DFT results

TASK predicts that In1 O4 P1 (No. 65) ([010], [100] shear strain component = +5.4%) has a computed band gap of 2.98 eV. When unstrained In1 O4 P1 (orthorhombic, Cmcm) is measured, the band gap is 4.5 eV.
RPA@r2SCAN gives MgTiIrGa intermetallic (No. 216) (remark: doubtful: it includes the strain energy of another functional's geometry) a formation enthalpy of -0.59 eV atom⁻¹.